Computed values

We ran DFT-LDA on ordered Ga0.75Al0.25P [Cm] and found that its average volume per atom is 19.7 Å3/atom.